According to r²SCAN, zircon-type lutetium phosphate has an energy above hull (E_hull) of 0.0 meV per atom, an E_coh per atom of 6.44 eV atom⁻¹ and a mass density of 6.52 g/cc. In experiments on it, the density is 6.53 g/cm³.
At the r²SCAN level, trigonal SrAlSiH (space group P3m1, #156) (remark: signs depend on the cell's orientation) shows an ionic Pockels tensor component r33^ion of 1.32 pm/V, an ionic Pockels tensor component r51^ion of 0.92 pm/V, an ionic Pockels tensor component r22^ion of 0.59 pm/V and an ionic Pockels tensor component r13^ion of 1.13 pm/V.
At the r2SCAN+rVV10 level, orthorhombic Ba(OH)I (barium hydroxide iodide) (space group Pnma, #62) (remark: without LO-TO splitting) shows a maximum zone-center phonon frequency (no LO-TO splitting) of 3761 cm⁻¹.
At the r2SCAN+U level, monoclinic LaNiTeO₆ (space group C2, #5) shows an energy above hull (E_hull) of 0.0 meV per atom, a mass density of 5.90 g/cc and an E_form (SOC) of -1.973 eV atom⁻¹.
According to r²SCAN, tetragonal Hg₂GeSiP₄ (space group I-4, #82) has a per-axis rms displacement of Hg atoms from equilibrium at 0 K of 0.041 Å, a per-axis rms displacement of Ge atoms from equilibrium at 0 K of 0.041 Å, a per-axis rms displacement of Si atoms from equilibrium at 0 K of 0.048 Å and a per-axis rms displacement of P atoms from equilibrium at 0 K of 0.048 Å.
At the r2SCAN+rVV10 level, rhombohedral Sn₂(SO₄)₃ (space group R-3, #148) shows an average self-force constant of Sn of 272 N/m, an average self-force constant of S of 1206 N/m and an average self-force constant of O of 366 N/m.
At the r2SCAN + SOC level, tetragonal ZnP₄ (zinc tetraphosphide) (space group P4₁2₁2, #92) (remark: The undoped crystal's own electrons and holes change the coefficient by 10 μV/K or more up to 10¹⁸ per cm³ at 900 K, and the second set's often at heavier doping and lower temperature too. Those values hang on the gap, and on giving electrons and holes the same relaxation time. r2SCAN usually makes a gap too narrow. HSE06 gives these bands a gap of 1.55 eV) shows an undoped Seebeck coefficient at 600 K in the density-of-states scattering model of -196 uV/K and an undoped Seebeck coefficient at 900 K in the density-of-states scattering model of -156 uV/K.
According to r2SCAN + SOC, tetragonal SrSnP (space group P4/nmm, #129) (remark: The undoped crystal's own electrons and holes change the coefficient by 10 μV/K or more up to 10²¹ per cm³ at 300 K, up to 10²¹ at 600 K and up to 10²¹ at 900 K, and the second set's often at heavier doping and lower temperature too. Those values, of which some even have their sign reversed, hang on the overlap, and on giving electrons and holes the same relaxation time. r2SCAN can close a real gap. HSE06 gives these bands no gap) has an electrical conductivity per relaxation time σ/τ of the undoped material at 300 K of 340 ×10¹⁸ per Ω m s, an electrical conductivity per relaxation time σ/τ of the undoped material at 600 K of 340 ×10¹⁸ per Ω m s and an electrical conductivity per relaxation time σ/τ of the undoped material at 900 K of 330 ×10¹⁸ per Ω m s.
At the r²SCAN level, cubic Dy₄CrGa₁₂ (space group Im-3m, #229) shows a per-axis rms displacement of Dy atoms from equilibrium at 298 K of 0.081 Å, a per-axis rms displacement of Cr atoms from equilibrium at 298 K of 0.091 Å and a per-axis rms displacement of Ga atoms from equilibrium at 298 K of 0.094 Å.
At the r²SCAN level, trigonal Mg₂ZnP₂ (space group P3m1, #156) shows a specific isochoric heat capacity cv at T = 298 K of 0.639 J g⁻¹ K⁻¹.
According to r2SCAN+U, monoclinic Fe(TeO₃)F (space group P2₁/c, #14) has a nearest-neighbour bond length d(Te–O) of 1.88 Å, a nearest-neighbour bond length d(Fe–O) of 1.94 Å and a nearest-neighbour bond length d(Fe–F) of 1.99 Å.
According to r²SCAN, orthorhombic Y₃TaO₇ (space group Cmcm, #63) (remark: has imaginary modes; without LO-TO splitting) has a maximum zone-center phonon frequency (no LO-TO splitting) of 886 cm⁻¹.
At the r2SCAN+U level, CuCoGaF6 (space group P-31c) shows an average self-force constant of Cu of 42 N/m, an average self-force constant of Co of 203 N/m, an average self-force constant of Ga of 349 N/m and an average self-force constant of F of 118 N/m.
According to r²SCAN, tetragonal ScHf₄N₅ (space group I4/m, #87) (remark: without LO-TO splitting) has a maximum zone-center phonon frequency (no LO-TO splitting) of 530 cm⁻¹.
At the HSE06 + SOC level, holes in BiGaO3 (space group P4mm) shows a S at carrier concentration 1e+18 cm⁻³ and T = 600 K of 646 uV/K, a S at carrier concentration 1e+19 cm⁻³ and T = 600 K of 448 uV/K, a S at carrier concentration 1e+20 cm⁻³ and T = 600 K of 255 uV/K and a S at carrier concentration 1e+21 cm⁻³ and T = 600 K of 101 uV/K.
At the r²SCAN level, L12 MnNi3 (space group Pm-3m) (at 600 K) (remark: metallic, and in good metals electrons carry most of the heat; by PBEsol, their part is 130 W/(m K) at 300 K; the lattice part leaves out scattering by electrons, so may be too high) shows a lattice contribution to the thermal conductivity of 15 W m⁻¹ K⁻¹, a lattice thermal conductivity κ_pure of isotopically pure material of 16 W m⁻¹ K⁻¹, a lattice contribution to the thermal conductivity with 100 nm grains of 13 W m⁻¹ K⁻¹, a lattice thermal diffusivity of 4.2 mm²/s, a volumetric heat capacity at constant volume of 3.62 MJ/(m³ K) and a heat-capacity-weighted mean anharmonic linewidth relative to frequency (%) of 1.2.